Simulation summary

Within r²SCAN, LaYCr2C3 in Cm (remark: metallic, and in good metals electrons carry most of the heat) is found to have a Pugh's ratio B/G of 2.25, a v$_{l}$ of 5.90 km s⁻¹, a S-wave velocity V$_{S}$ of 3.12 km s⁻¹, a mean acoustic wave velocity of 3.49 km s⁻¹, a Debye temperature T$_{D}$ of 427 K and a lower limit of lattice thermal conductivity of 1.1 W m⁻¹ K⁻¹.
monoclinic Sr$_{4}$VMoO$_{8}$ in C2/m, No. 12 was studied in r2SCAN+U, where its relative change in magnetic moment per unit volumetric strain, (dM/M)/(dV/V) equals 0.31 and its bulk modulus −V(∂P/∂V) equals 134 GPa.
Within r²SCAN, orthorhombic Ti$_{5}$Pd$_{4}$Zn in Pmmm, No. 47 is found to have a shortest Ti–Zn distance of 2.77 Å and a shortest Ti–Pd distance of 2.78 Å.
Within r²SCAN, tetragonal Ca$_{2}$Cu$_{2}$Ag in P4/mbm, No. 127 is found to have an interband contribution to ε$_{2}$ at 0.5 eV of 34, an interband contribution to ε$_{2}$ at 0.75 eV of 49, an interband contribution to ε$_{2}$ at 1 eV of 43, an interband contribution to ε$_{2}$ at 1.25 eV of 29, an interband contribution to ε$_{2}$ at 1.5 eV of 18 and an interband contribution to ε$_{2}$ at 2 eV of 7.0.
Within r²SCAN, trigonal LiLa$_{3}$B$_{2}$O$_{8}$ in P$\bar{3}$m1, No. 164 is found to have an EFG tensor eigenvalue V$_{zz}$ for Li of -0.069 ×10²¹ V/m², an EFG asymmetry parameter η at the Li site of 0.00, an unsigned quadrupole coupling constant (QCC) of Li of 0.067 MHz, a frequency of the uppermost Li NQR line of 0.033 MHz, an EFG tensor eigenvalue V$_{zz}$ for B of -0.39 ×10²¹ V/m² and an EFG asymmetry parameter η at the B site of 0.00.
Sc5Mg4Al in P4/mmm was studied in r²SCAN, where its net spin moment equals 0.04 μB/atom.
monoclinic C$_{12}$H$_{22}$F$_{3}$OP in Cc, No. 9 was studied in HSE, where its calculated E$_{gap}$ equals 5.11 eV.
orthorhombic MgAg$_{2}$Zn$_{10}$ in Fmmm, No. 69 was studied in r²SCAN, where its bulk modulus equals 86 GPa.
Within r2SCAN+rVV10, tetragonal Cs$_{2}$KAuO$_{2}$ in P4$_{2}$/mnm, No. 136 is found to have a calculated minimum vertical gap between the valence and conduction bands of 1.89 eV and a calculated band gap including spin-orbit coupling of 1.75 eV.
orthorhombic YScGa$_{4}$ in Immm, No. 71 was studied in r²SCAN, where its resistivity–mean free path product along the worst axis equals 19.9 ×10⁻¹⁶ Ω m².
Pb2ScPaS6 in R3 was studied in r2SCAN+rVV10, where its mean atoms-in-molecules (AIM) charge on Pb equals 1.14 e, its mean atoms-in-molecules (AIM) charge on Sc equals 1.89 e, its mean atoms-in-molecules (AIM) charge on Pa equals 2.35 e and its mean atoms-in-molecules (AIM) charge on S equals -1.09 e.
CaYNiS3 in Cmcm was studied in r²SCAN, where its μ_Ni equals 0.83 μ_B.
Ca2NiZn3Ga4 in P-4m2 was studied in r²SCAN, where its wavelength of the reflectance dip equals 480 nm and its R at the reflectance dip equals 52 %.
orthorhombic Zr$_{2}$IrPt$_{5}$ in Pbam, No. 55 was studied in r²SCAN, where its reflectance at 450 nm equals 58 %, its reflectance at 550 nm equals 53 %, its reflectance at 633 nm equals 53 % and its reflectance at 650 nm equals 54 %.
orthorhombic ordered BaIn$_{0.5}$Al$_{0.5}$ in Amm2, No. 38 was studied in r²SCAN, where its volume per atom equals 38.9 Å3/atom.
rhombohedral Sb$_{2}$Po$_{2}$S in R$\bar{3}$m, No. 166 was studied in r2SCAN+rVV10, where its reflectance at 450 nm equals 70 %, its reflectance at 550 nm equals 69 %, its reflectance at 633 nm equals 66 % and its reflectance at 650 nm equals 65 %.